First-principles data

crystal; method; solute left in the grains [at%]
Cu–0.15% In with a grain size of 33 nm and Σ5(100) twist grain boundaries; PBE segregation energy in McLean's isotherm; 0.001